DFT results

| compound | space group | theory | result |
|---|---|---|---|
| ordered Hf2In0.5Ga0.5C | P-6m2 | r2SCAN | interband imaginary permittivity ε″ at 3 eV 12; interband imaginary permittivity ε″ at 5 eV 8.9 |
| Sr2PrPaBi4 | P2/m | r²SCAN+rVV10 | electron effective mass mn* (density of states) 2.2 m₀; Nc at 300 K 8.4e+19 cm^-3; energy of the next conduction band above the lowest one 0.01 eV; valence-band hole effective mass 0.36 m₀; m*_DOS,h 0.62 m₀; valence band effective density of states Nv at 300 K 1.2e+19 cm^-3 |
| LaNi2Ir | R-3m | r2SCAN | hyperbolic bandwidth 0.00 eV; avg. Im ε_inter for λ from 800 to 2500 nm 36 |
| AgReCl4 | P-1 | r²SCAN+rVV10 | Vzz(Ag) 5.29 ×10²¹ V/m²; (Vxx − Vyy)/Vzz at the Ag site 0.42; Vzz(Re) 52.1 ×10²¹ V/m²; (Vxx − Vyy)/Vzz at the Re site 0.17; modulus of the rhenium nuclear quadrupole coupling e²Qq/h 2442 MHz; highest Re NQR frequency 728 MHz |
| Mg2HfZr4 | Cmmm | r2SCAN | PDOS(EF) of hafnium 5d orbitals per eV per atom of Hf 1.00; PDOS(EF) of zirconium 4d orbitals per eV per atom of Zr 1.11 |
| SrPt3P | P4mm | r2SCAN | n(Pt 5d) per atom summed over filled states 9.0; platinum 5d band centre (filled states only, Fermi level at zero) -3.60 eV; n(P 3p) per atom summed over filled states 3.6; phosphorus 3p band centre (filled states only, Fermi level at zero) -5.64 eV |
| PbNi(SeO3)2 | Cmc21 | r²SCAN+U | hole eff. mass (c direction) 6.0 m₀; hole effective mass along [100] 12 m₀; b-axis hole mass mh,b 49 m₀ |
| B2 YbZn | Pm-3m | r2SCAN | PDOS(EF) of ytterbium 5d orbitals per eV per atom of Yb 0.64; PDOS(EF) of ytterbium 4f orbitals per eV per atom of Yb 0.82; PDOS(EF) of zinc 3d orbitals per eV per atom of Zn 0.007 |